Simulation summary

## amorphous TiSi2O6, one Ar atom, at one cell's lowest site, centred 3.26 Å from the nearest atom of the undisturbed glass, closest contact Ar to O 3.33 Å, at rest
r2SCAN+rVV10 results
remark: a learned potential made the glass; bonds of the glass change
maximum guest harmonic frequency in the frozen-host approximation: 70 cm^-1
guest harm. vib. freq. (2nd highest, glass fixed): 50 cm^-1
3rd highest harmonic eigenfrequency of the guest with the glass immobilised: 30 cm^-1

## amorphous HfAl2O5, one Kr atom, at one cell's lowest site, centred 0.72 Å from the nearest atom of the undisturbed glass, closest contact Kr to O 2.63 Å, at rest
r2SCAN+rVV10 results
remark: a learned potential made the glass; bonds of the glass change; counted from a lower form of the glass
maximum guest harmonic frequency in the frozen-host approximation: 190 cm^-1
guest harm. vib. freq. (2nd highest, glass fixed): 150 cm^-1
3rd highest harmonic eigenfrequency of the guest with the glass immobilised: 130 cm^-1

## glassy Sc$_2$O$_3$, one N2 molecule, guest stationary in the most stable position of one cell, its centre 0.87 Å from the nearest atom of the empty glass, nearest guest–host pair N–Sc at 2.30 Å
r2SCAN+rVV10 results
remark: a learned potential made the glass; bonds of the glass change; for the intact gas, which may also react with the glass
maximum guest harmonic frequency in the frozen-host approximation: 2430 cm^-1
guest harm. vib. freq. (2nd highest, glass fixed): 370 cm^-1
3rd highest harmonic eigenfrequency of the guest with the glass immobilised: 330 cm^-1
rigid-host harmonic frequency ω of guest mode 4 (in descending order of frequency): 280 cm^-1
rigid-host harmonic frequency ω of guest mode 5 (in descending order of frequency): 240 cm^-1
rigid-host harmonic frequency ω of guest mode 6 (in descending order of frequency): 170 cm^-1

## glassy Hf$_2$Si$_2$O$_5$N$_2$, one H2O molecule, saddle point at a single cell's diffusion bottleneck, whose center is 1.69 Å from the closest atom of the guest-free glass, closest contact d(H–O) = 1.40 Å
r2SCAN+rVV10 results
remark: a learned potential made the glass; bonds of the glass change; for the intact gas, which may also react with the glass; the gas reacts beyond the saddle; a lower path may be missing
rigid-host harmonic frequency ω of guest mode 7 (in descending order of frequency): 620 cm^-1
rigid-host harmonic frequency ω of guest mode 8 (in descending order of frequency): 540 cm^-1